Computed values

Fe4InSb12 in Im-3
functional: r2SCAN meta-GGA
largest spin magnetic moment in an atom-centered sphere: 1.71 Bohr magnetons
E(best non-AM order) − E(best AM order): -17 meV per magnetic atom

tetragonal magnesium titanium platinum antimonide (MgTiPt2Sb2) in #122
functional: r2SCAN shifted to the HSE06 gap
static refractive index n(0): 4.23
ε∞: 17.9
real refractive index (589 nm): 4.70
long-wavelength birefringence: 0.023
birefringence Δn at 589 nm: 0.085
direct absorption onset at α = 1 μm⁻¹: 1.07 eV

Gd2Hf2O5S2 in I4/mmm
functional: HSE06 hybrid DFT
theoretical Eg (direct): 3.44 eV
theoretical band gap including spin-orbit coupling: 3.38 eV

orthorhombic lanthanum scandium telluride (LaScTe3) in #62
functional: r2SCAN+rVV10
average partial charge on lanthanum by Bader partitioning: 1.74 e
average partial charge on scandium by Bader partitioning: 1.67 e
average partial charge on tellurium by Bader partitioning: -1.14 e

Pb3CuO4 in Cmcm
functional: r2SCAN+rVV10
Cu–O nearest-neighbor distance: 1.90 Å
Pb–O nearest-neighbor distance: 2.28 Å

C13H6Br2ClN2O3Re in P-1
functional: r2SCAN+rVV10
formation energy: -0.23 eV per atom

monoclinic barium zinc beryllium fluoride (BaZnBe2F8) in #12
functional: r2SCAN meta-GGA
Be–F nearest-neighbor distance: 1.51 Å
Zn–F nearest-neighbor distance: 1.94 Å
Ba–F nearest-neighbor distance: 2.66 Å

orthorhombic SiH4Te in #38
functional: r2SCAN + SOC
spin-orbit-induced spin splitting in the valence band: 0.00 meV
valence-band spin-splitting constant: 0.09 eV Å
conduction-band spin splitting: 0.00 meV